Computed values

crystal & method & result \\
\hline
the reaction cyclo[CCCH2CH2CCCHCH]* + O* → cyclo[CCCH2CHCCCHCH]* + OH* on Ir(100) & harmonic transition-state theory on RPBE//rev-vdW-DF2 & log10 of the forward rate constant in s⁻¹ (200 °C, per site at unit coverages) 1.1; log10 of the forward rate constant in s⁻¹ (300 °C, per site at unit coverages) 3.2; log10 of the forward rate constant in s⁻¹ (400 °C, per site at unit coverages) 4.7; log10 of the backward rate constant in s⁻¹ (300 °C, per site at unit coverages) 3.0 \\
*CCHCHCHCC → *CCCHCHCC + *H over Rh(100) & harmonic transition-state theory on RPBE//rev-vdW-DF2 & log10 of the forward rate constant in s⁻¹ (200 °C) 5.5; log10 of the forward rate constant in s⁻¹ (300 °C) 6.7; log10 of the forward rate constant in s⁻¹ (400 °C) 7.6; log10 of the backward rate constant in s⁻¹ (300 °C, per site at unit coverages) 7.0 \\